## monoclinic InSbO3 [P2_1/c, No. 14]
r2SCAN+rVV10 results
E_form: -1.59 eV per atom

## tetragonal NaWSi2 [I4/mmm, No. 139]
DFT-r2SCAN results
E_form: -0.02 eV per atom

## rhombohedral ordered MgSe0.6S0.4 [R-3m, No. 166]
DFT-r2SCAN results
E_form: -1.53 eV per atom

## ZnSnSbAs [R3m]
r2SCAN+rVV10 results
E_form: -0.08 eV per atom

## Nb5Si2 [Cmce]
DFT-r2SCAN results
E_form: -0.51 eV per atom

## rhombohedral AlF3 [R3, No. 146]
DFT-r2SCAN results
E_form: -3.64 eV per atom
measured: AlF3 (R-3c): formation enthalpy = -1510.4 kJ/mol (single crystal, 298.15 K, fluorine combustion calorimetry)

## cubic Co7Si [Fm-3m, No. 225]
DFT-r2SCAN results
E_form: -0.07 eV per atom

## monoclinic MgTi2Au [P2_1/m, No. 11]
DFT-r2SCAN results
E_form: -0.27 eV per atom

## monoclinic ZrV3O9 [Cc, No. 9]
r2SCAN+U results
E_form: -2.67 eV per atom

## Sr2MgIn2N4 [C2/m]
DFT-r2SCAN results
E_form: -0.57 eV per atom

## monoclinic BiAl2Se5 [P2_1/c, No. 14]
r2SCAN+rVV10 results
E_form: -0.68 eV per atom

## monoclinic Tl4Ca3O9 [Cm, No. 8]
DFT-r2SCAN results
E_form: -1.71 eV per atom